Compound; Space group; System; Theory; Remark; Result
gaseous ScCp3; -; name: tris(cyclopentadienyl)scandium; binary-encounter-Bethe (BEB) theory on G0W0 levels//ωB97X-D3(BJ); not checked against measurements; "electron collisional ionisation rate coefficient in a Maxwellian plasma with kT_e = 2 eV 2.5e-15 m³/s; electron collisional ionisation rate coefficient in a Maxwellian plasma with kT_e = 3 eV 1.4e-14 m³/s; electron collisional ionisation rate coefficient in a Maxwellian plasma with kT_e = 5 eV 7.3e-14 m³/s; electron collisional ionisation rate coefficient in a Maxwellian plasma with kT_e = 10 eV 3.2e-13 m³/s"
Cl-for-O substitution in amorphous Ga-Zn oxide with 1 Ga to every 2 Zn; -; for EF at the conduction band minimum and ½Cl2 and ½O2 reservoirs, at the oxygen site formerly bound to gallium at 1.86 and 1.88 Å and zinc at 1.96 Å; r²SCAN; "a learned potential made the glass; not checked against measurements; one site in one model; in a larger cell the conduction band may take its electrons; includes a lasting rearrangement of the glass"; formation energy of the defect in the -1 charge state 3.26 eV
4H-CSi; P63mc, No. 186; beryllium–scandium defect pair (Be_Si–Sc_Si), 4H polytype, charge 0, spin 1/2, on the quasi-cubic site of Si and the quasi-cubic site of Si, about C1 symmetry, nucleus: Sc with 5 C at 2.12 to 2.91 Å, part of the defect, 3.79 Å from the atom with the most spin; r²SCAN on HSE06 geometries; -; site spin magnetisation (Voronoi-cell integration) 0.028 electrons
OH-terminated anatase TiO2(001) (4.7 terminal OH nm⁻²); -; "O atom (in C4H11O3Ti; bonded to C and Ti, and to Ti of the surface) of the adsorbed product of the step O-Ti(OEt)3* + H2O → O-Ti(OH)(OEt)2* + EtOH (earlier: Ti(OEt)4 monomer binds at O-H and loses OEt as EtOH), θ = 0.78 nm⁻²"; HSE06 ΔSCF on r²SCAN+rVV10 geometries; "its lab check passed, but had no case like this; the real surface's full reconstruction is left out; the product may have lower forms"; "EB(O 1s) (adsorbate-free surface E_vac = 0, calibrated to one experimental line) 537.07 eV; O 1s CLS relative to the substrate component 1.32 eV"
zinc-blende GaP; -; interstitial gallium (Ga_i), spin magnetic moments of 0 and 1 μB in charge states +1 and 0, respectively; HISS; "one charge is never the lowest (negative U); such values missed their lab check"; "vertical absorption energy for exciting an electron from the defect at charge 0 to the conduction band 1.29 eV; classical (Franck-Condon) emission energy for radiative hole capture at charge 0 1.25 eV"
amorphous 4:2:3 indium-gallium-zinc oxide; -; "O atom (bonded to 1 In and 3 Ga; 2.80 Å from the defect) at an O vacancy with one H 2.8 Å away (charge -1; as H on metal; the missing O was bonded to 3 In; the metals nearest to the vacant site are In at 1.9 Å, In at 2.0 Å, In at 2.5 Å, In at 3.1 Å and In at 3.2 Å)"; HSE06 on r²SCAN geometries; "such values missed their lab check; a learned potential made the glass; metals trap two of the electrons, and in HSE06 such forms are almost never as stable as charge +1"; ¹⁷O quadrupolar coupling constant C_Q -3.68 MHz
bare m-HfO2(-111) surface; -; "N atom (bonded to 2 C and Si, and to Hf of the surface; one of 2 alike) of intact adsorbed SiH(NMe2)3, θ = 0.76 nm⁻²"; r²SCAN ΔSCF on r²SCAN+rVV10 geometries; its lab check passed, but had no case like this; EB(N 1s) (adsorbate-free surface E_vac = 0, calibrated to one experimental line) 403.93 eV
bare Mo(110); -; "band of the skeletal bend at C bonded to O and W (mixed with the skeletal bend at W bonded to five C and four Mo; skeletal bend at C bonded to three Mo, O and W; 3 modes per cell) at the reacting site after the step W(CO)6 → W(CO)5* + CO*, 1.1 nm² cell"; r²SCAN+rVV10; "not checked against measurements; the product may have lower forms"; IR intensity per cell with the field normal to the surface 16 km/mol
hydroxylated α-cristobalite SiO2(101) (single silanols, 4.9 OH/nm²); -; "band of the Si-O stretch of OH bonded to Si (mixed with the bend of OH bonded to Si; the lower in wavenumber of 2 such; one mode per cell) at the reacting site after the step O-HfCl3* + H2O → O-HfCl2(OH)* + HCl (earlier: HfCl4 binds at O-H and loses Cl as HCl), A_cell = 1.6 nm²"; rev-vdW-DF2; "not checked against measurements; the product may have lower forms"; IR intensity per cell with the field normal to the surface 65 km/mol
Si(100)-(2×1), with one H on each dimer atom; -; reaction Si-H* + Ga(NMe2)3 → Si-Ga(NMe2)2* + HNMe2 (ligand exchange on a hydrogen-ended surface), 1.18 nm² cell; rev-vdW-DF2//r²SCAN+rVV10; not checked against measurements; "activation energy Ea measured from the adsorbed state 0.60 eV; barrier height measured from the separated reactants -0.08 eV; reverse activation energy relative to the adsorbed products 1.54 eV; overall Ea (max. rise from any state to a later state, incl. desorption) 0.87 eV"
reaction Rh(Cp)* → Rh(cyclo[CCHCHCHCH])* + H* on Rh(100); -; -; harmonic transition-state theory on r²SCAN+rVV10//rev-vdW-DF2; "the same calculation in rev-vdW-DF2 missed its lab check on barriers; an adsorbate's ring lies on the surface, and has nearly left its metal"; log₁₀(k_−1/s⁻¹), reverse step, per site with θ = 1 for each reacting adsorbate, T = 300 °C 3.9
single N atom inserted into amorphous W2C; -; not ZPE-corrected, mean across cells; r²SCAN; "not checked against measurements; a most stable site has a host atom moved to another place, and a lower one may have been missed; the chain of hops may not join up in DFT; for H in metallic glasses such barriers are mostly above the measured ones; a learned potential made the glass"; activation energy for diffusion 2.70 eV
a-Si:H with 10 at.% H (H12Si108 model); -; reaction Si-H + HCl → Si-Cl + H2 of one molecule with one Si-H bond, single 1.49 Å Si–H bond, a low-TS choice, attacked Si with r(Si–H) = 1.49 Å and r(Si–Si) = 2.34, 2.36, 2.37 Å, leaving H linked to 1 Si; rev-vdW-DF2 on r²SCAN+rVV10 geometries; "barely checked against measurements; a learned potential made the glass; other bonds change too; probably about 0.2 eV too low, to judge by coupled cluster on molecules; the highest of 3 saddles; a higher saddle may lie on the way"; reaction barrier measured from the molecule's most stable state beside the bond 1.12 eV
Si3H8* → SiH3SiHSiH3* + H* on Si-terminated HfSi(210) (b < c < a); -; -; harmonic transition-state theory on optB88-vdW//rev-vdW-DF2; "the same calculation in rev-vdW-DF2 missed its lab check on barriers; an adsorbate has partly split; the barrier may be too low, as DFT didn't follow the whole path"; "log10(kf/s⁻¹) at 200 °C 7.5; log10(kf/s⁻¹) at 300 °C 8.7; log10(kf/s⁻¹) at 400 °C 9.5"
cubic In2O3; -; silver-for-indium substitution (Ag_In), In site, CN = 6 (O), d_avg = 2.18 Å, M = 0 μB (q = +2), 1 μB (q = +1); DD-r²SCAN + one-dimensional multiphonon theory with HSE06 coupling; "a lower electronic state was found; the host also self-traps holes; the repulsion is overstated; such values missed their lab check badly, and real capture can be far faster"; σp (direct multiphonon, 300 K, q = +1) 4e-21 cm²
hydroxylated (0001) surface of α-Al2O3 with a bridging OH density of 15.3 nm⁻²; -; "reaction O-AlMe2* + O3 → O-AlMe(CH2-OOOH)* (oxidant's insertion; following O-H* + AlMe3 → O-AlMe2* + CH4; the grafted Al is bonded to one O and one OH of the surface), lateral cell area of 1.37 nm²"; rev-vdW-DF2//r²SCAN+rVV10; "not checked against measurements; a higher saddle may lie on the way; an electron probably moves on adsorption; its electronic state is in doubt; one determinant describes ozone poorly; the surface has already gained unpaired spins"; activation energy (largest minimum-to-saddle rise) 1.05 eV